Computed values

[Boltzmann transport at a constant relaxation time (r²SCAN's bands fitted to HSE06's, with spin-orbit coupling)] Sr2Cu2ZrS5 (space group C2/m), temperature: 900, bands: hse06, doping: 19: S (n_e = 10¹⁹ cm⁻³, T = 900 K, constant τ) = -427 μV K⁻¹, conductivity effective mass m*_c for 10¹⁹ cm⁻³ n-type doping at 900 K = 0.76 m_e, electron Fermi-surface complexity factor (carrier density 10¹⁹ cm⁻³, T = 900 K) = 1.4, power factor S²σ at optimal electron doping at 900 K for a relaxation time of 10 fs = 24.3 μW/(cm K²), best-axis power factor S²σ at optimal electron doping at 900 K for a relaxation time of 10 fs = 72.1 μW/(cm K²), n-type power factor anisotropy at 900 K (best-axis peak over worst-axis value at the same doping) = 107.3
[Boltzmann transport at a constant relaxation time (r²SCAN's bands fitted to HSE06's, with spin-orbit coupling)] tetragonal GaInAg2Se4 (space group I-4, #82), temperature: 900, bands: hse06, doping: 19: S (n_e = 10¹⁹ cm⁻³, T = 900 K, constant τ) = -182 μV K⁻¹, conductivity effective mass m*_c for 10¹⁹ cm⁻³ n-type doping at 900 K = 0.16 m_e, electron Fermi-surface complexity factor (carrier density 10¹⁹ cm⁻³, T = 900 K) = 0.7, power factor S²σ at optimal electron doping at 900 K for a relaxation time of 10 fs = 6.4 μW/(cm K²), best-axis power factor S²σ at optimal electron doping at 900 K for a relaxation time of 10 fs = 6.5 μW/(cm K²), n-type power factor anisotropy at 900 K (best-axis peak over worst-axis value at the same doping) = 1.0
[Boltzmann transport at a constant relaxation time (r²SCAN's bands fitted to HSE06's, with spin-orbit coupling)] hexagonal SnCuY3Se7 (space group P63, #173), temperature: 900, bands: hse06, doping: 19: S (n_e = 10¹⁹ cm⁻³, T = 900 K, constant τ) = -444 μV K⁻¹, conductivity effective mass m*_c for 10¹⁹ cm⁻³ n-type doping at 900 K = 0.72 m_e, electron Fermi-surface complexity factor (carrier density 10¹⁹ cm⁻³, T = 900 K) = 1.8, power factor S²σ at optimal electron doping at 900 K for a relaxation time of 10 fs = 27.9 μW/(cm K²), best-axis power factor S²σ at optimal electron doping at 900 K for a relaxation time of 10 fs = 69.4 μW/(cm K²), n-type power factor anisotropy at 900 K (best-axis peak over worst-axis value at the same doping) = 9.6
[Boltzmann transport at a constant relaxation time (r²SCAN's bands fitted to HSE06's, with spin-orbit coupling)] kesterite SnZnAg2Te4, temperature: 900, bands: hse06, doping: 19: S (n_e = 10¹⁹ cm⁻³, T = 900 K, constant τ) = -321 μV K⁻¹, conductivity effective mass m*_c for 10¹⁹ cm⁻³ n-type doping at 900 K = 0.31 m_e, electron Fermi-surface complexity factor (carrier density 10¹⁹ cm⁻³, T = 900 K) = 1.5, power factor S²σ at optimal electron doping at 900 K for a relaxation time of 10 fs = 20.8 μW/(cm K²), best-axis power factor S²σ at optimal electron doping at 900 K for a relaxation time of 10 fs = 28.5 μW/(cm K²), n-type power factor anisotropy at 900 K (best-axis peak over worst-axis value at the same doping) = 5.3
[Boltzmann transport at a constant relaxation time (r²SCAN's bands fitted to HSE06's, with spin-orbit coupling)] chalcopyrite SnCdP2, temperature: 900, bands: hse06, doping: 19: S (n_e = 10¹⁹ cm⁻³, T = 900 K, constant τ) = -165 μV K⁻¹, conductivity effective mass m*_c for 10¹⁹ cm⁻³ n-type doping at 900 K = 0.14 m_e, electron Fermi-surface complexity factor (carrier density 10¹⁹ cm⁻³, T = 900 K) = 0.7, power factor S²σ at optimal electron doping at 900 K for a relaxation time of 10 fs = 6.0 μW/(cm K²), best-axis power factor S²σ at optimal electron doping at 900 K for a relaxation time of 10 fs = 6.0 μW/(cm K²), n-type power factor anisotropy at 900 K (best-axis peak over worst-axis value at the same doping) = 1.0
[Boltzmann transport at a constant relaxation time (r²SCAN's bands fitted to HSE06's, with spin-orbit coupling)] Zn2SiO4-III, temperature: 900, bands: hse06, doping: 19: S (n_e = 10¹⁹ cm⁻³, T = 900 K, constant τ) = -320 μV K⁻¹, conductivity effective mass m*_c for 10¹⁹ cm⁻³ n-type doping at 900 K = 0.42 m_e, electron Fermi-surface complexity factor (carrier density 10¹⁹ cm⁻³, T = 900 K) = 0.9, power factor S²σ at optimal electron doping at 900 K for a relaxation time of 10 fs = 13.2 μW/(cm K²), best-axis power factor S²σ at optimal electron doping at 900 K for a relaxation time of 10 fs = 13.9 μW/(cm K²), n-type power factor anisotropy at 900 K (best-axis peak over worst-axis value at the same doping) = 1.1
[Boltzmann transport at a constant relaxation time (r²SCAN's bands fitted to HSE06's, with spin-orbit coupling)] Bi3InSe6 (space group R3m), temperature: 900, bands: hse06, doping: 19: S (n_e = 10¹⁹ cm⁻³, T = 900 K, constant τ) = -205 μV K⁻¹, conductivity effective mass m*_c for 10¹⁹ cm⁻³ n-type doping at 900 K = 0.28 m_e, electron Fermi-surface complexity factor (carrier density 10¹⁹ cm⁻³, T = 900 K) = 0.7, power factor S²σ at optimal electron doping at 900 K for a relaxation time of 10 fs = 6.8 μW/(cm K²), best-axis power factor S²σ at optimal electron doping at 900 K for a relaxation time of 10 fs = 10.3 μW/(cm K²), n-type power factor anisotropy at 900 K (best-axis peak over worst-axis value at the same doping) = 907.5
[Boltzmann transport at a constant relaxation time (r²SCAN's bands fitted to HSE06's, with spin-orbit coupling)] alpha-VAg3O4, temperature: 900, bands: hse06, doping: 19: S (n_e = 10¹⁹ cm⁻³, T = 900 K, constant τ) = -501 μV K⁻¹, conductivity effective mass m*_c for 10¹⁹ cm⁻³ n-type doping at 900 K = 1.41 m_e, electron Fermi-surface complexity factor (carrier density 10¹⁹ cm⁻³, T = 900 K) = 1.2, power factor S²σ at optimal electron doping at 900 K for a relaxation time of 10 fs = 28.0 μW/(cm K²), best-axis power factor S²σ at optimal electron doping at 900 K for a relaxation time of 10 fs = 40.0 μW/(cm K²), n-type power factor anisotropy at 900 K (best-axis peak over worst-axis value at the same doping) = 1.9
[Boltzmann transport at a constant relaxation time (r²SCAN's bands fitted to HSE06's, with spin-orbit coupling)] Ba3Hf2O7 (space group I4/mmm), temperature: 900, bands: hse06, doping: 19: S (n_e = 10¹⁹ cm⁻³, T = 900 K, constant τ) = -499 μV K⁻¹, conductivity effective mass m*_c for 10¹⁹ cm⁻³ n-type doping at 900 K = 0.95 m_e, electron Fermi-surface complexity factor (carrier density 10¹⁹ cm⁻³, T = 900 K) = 2.2, power factor S²σ at optimal electron doping at 900 K for a relaxation time of 10 fs = 48.2 μW/(cm K²), best-axis power factor S²σ at optimal electron doping at 900 K for a relaxation time of 10 fs = 65.9 μW/(cm K²), n-type power factor anisotropy at 900 K (best-axis peak over worst-axis value at the same doping) = 5.1
[Boltzmann transport at a constant relaxation time (r²SCAN's bands fitted to HSE06's, with spin-orbit coupling)] rhombohedral BiSb3Te6 (space group R3m, #160), temperature: 900, bands: hse06, doping: 19: S (n_e = 10¹⁹ cm⁻³, T = 900 K, constant τ) = -3 μV K⁻¹, conductivity effective mass m*_c for 10¹⁹ cm⁻³ n-type doping at 900 K = 0.32 m_e, electron Fermi-surface complexity factor (carrier density 10¹⁹ cm⁻³, T = 900 K) = 1.1, power factor S²σ at optimal electron doping at 900 K for a relaxation time of 10 fs = 10.2 μW/(cm K²), best-axis power factor S²σ at optimal electron doping at 900 K for a relaxation time of 10 fs = 14.6 μW/(cm K²), n-type power factor anisotropy at 900 K (best-axis peak over worst-axis value at the same doping) = 10.1
[Boltzmann transport at a constant relaxation time (r²SCAN's bands fitted to HSE06's, with spin-orbit coupling)] warwickite MgGaO4B, temperature: 900, bands: hse06, doping: 19: S (n_e = 10¹⁹ cm⁻³, T = 900 K, constant τ) = -331 μV K⁻¹, conductivity effective mass m*_c for 10¹⁹ cm⁻³ n-type doping at 900 K = 0.45 m_e, electron Fermi-surface complexity factor (carrier density 10¹⁹ cm⁻³, T = 900 K) = 0.9, power factor S²σ at optimal electron doping at 900 K for a relaxation time of 10 fs = 13.8 μW/(cm K²), best-axis power factor S²σ at optimal electron doping at 900 K for a relaxation time of 10 fs = 17.7 μW/(cm K²), n-type power factor anisotropy at 900 K (best-axis peak over worst-axis value at the same doping) = 1.5